First-principles data

According to r²SCAN, an O vacancy holding one H in amorphous In-Sn oxide (In:Sn = 5:1) (Fermi level at the conduction band minimum, against ½O2 and ½H2) (remark: a learned potential made the glass; not checked against measurements; some of its traps are shallow in r2SCAN, and may ionise in a larger cell; at some sites another trap is over 1 eV lower) has a standard deviation over sites of the formation energy (charge -1) of 0.73 eV.

At the DD-PBE0 level, interstitial H in amorphous In-Ta oxide (In:Ta = 5:1) (Fermi level at the conduction band minimum, against ½H2) (remark: a learned potential made the glass; not checked against measurements; single trapped electrons weren't searched, and may be lower in hybrids; some of its traps are shallow in r2SCAN, and may ionise in a larger cell) shows a standard deviation over sites of the formation energy (charge -1) of 0.51 eV.